Simulation summary

formula & symmetry & case & theory & remark & result \\
\hline
one H sitting in an O vacancy of amorphous Sn-Zn oxide having Sn:Zn = 1:2 & - & H attached to Zn (1.67 Å) and a second Zn (1.81 Å), 2.54 Å from the closest O, charge state q = 0 & r2SCAN meta-GGA & a learned potential made the glass & Bader atomic charge of H -0.46 e \\
α-SiO₂(0001) (quartz) bearing 9.7 geminal Si-OH groups per nm² & - & ordered monolayer of the silanetriol C12H28O3Si (O-H* + R-Si(OH)3 → O-Si(OH)2R* + H2O, R = dodecyl), surface density 3.25 molecules per nm², 2 in each cell & r²SCAN+rVV10 on rev-vdW-DF2 geometries & not checked against measurements; the silanes aren't cross-linked & reaction energy per molecule relative to the uncoated surface and gas-phase molecules (negative = favorable) -1.27 eV \\
otherwise clean Si(001)-2×1 with one Ga atom at the nearest like top-layer site not bonded to the site & - & reaction H* + H* → H2(g) (recombinative desorption) at the two atoms of one dimer (Si-H and Si-H), cell cross-section 2.36 nm² parallel to the surface & transition-state theory on rev-vdW-DF2//r²SCAN+rVV10 & r2SCAN+rVV10 missed its lab check on barriers & log10 k (k in s⁻¹) at 400 °C -4.0; log10 k (k in s⁻¹) at 600 °C 0.0; log10 k (k in s⁻¹) at 800 °C 2.6; log10 k (k in s⁻¹) at 1000 °C 4.3 \\
TiN(001)/m-HfO₂(010)/TiN(001) (+3.7 O/nm²) & - & added Al atom (bonded to 5 O at 1.84 to 1.98 Å; 2.4 Å into the monoclinic HfO2(010) from the electrode's outer plane) at Al on N's site (2.4 Å into the monoclinic HfO2(010) from the electrode's outer plane) in a stack & PBEsol ΔSCF on r²SCAN geometries & atoms' shifts narrowly missed their lab check; one small model of the interface; includes a wider rearrangement of the stack; atoms move off their sites; the oxide's binding energies are probably too high & Al 2p CEBE (zero at EF, scale calibrated to one measured line) 75.13 eV \\
an isolated pair of neutral Te and Au atoms & - & lowest electronic state found, classical scattering by the repulsive part of the potential, by centre-of-mass energy & scalar-relativistic r²SCAN & not checked against measurements & elastic momentum-transfer cross section Qm at 100 eV 5.76 Å²; elastic momentum-transfer cross section Qm at 300 eV 3.86 Å²; elastic momentum-transfer cross section Qm at 1000 eV 2.25 Å²; elastic momentum-transfer cross section Qm at 3000 eV 1.26 Å² \\
PbTa₃S₆ & P6₃/mcm & r2SCAN-optimized geometry & LAK + Boltzmann transport with a constant mean free path & not checked against measurements & relative resistivity change in a transverse magnetic field (orbital effect, averaged over three axes, B times mean free path of 100 T nm) 1.6 %; relative resistivity change in a transverse magnetic field (orbital effect, averaged over three axes, B times mean free path of 1000 T nm) 35 %; ordinary (orbital) longitudinal magnetoresistance averaged over three axes at a field–mean-free-path product of 100 T nm 0.049 %; ordinary (orbital) longitudinal magnetoresistance averaged over three axes at a field–mean-free-path product of 1000 T nm 0.35 % \\
gaseous Ta(NH2)3 & - & name: triamidotantalum & ωB97M-V without VV10//ωB97X-D3(BJ) & - & net dipole moment 0.17 D \\
Ta(NH3)F4 adsorbed on N-terminated ε-TaN(10-11) & - & - & rev-vdW-DF2 & - & shortest interfacial Ta–N bond, adsorbate Ta to surface N 2.12 angstrom; shortest Ta_ads–Ta_surf distance 2.80 angstrom; shortest interfacial F–Ta bond, adsorbate F to surface Ta 2.08 angstrom; d_max(Ta-F) within the adsorbate 2.23 angstrom; d(Ta–N) in the adsorbate 2.33 angstrom; d_max(N-H) within the adsorbate 1.03 angstrom \\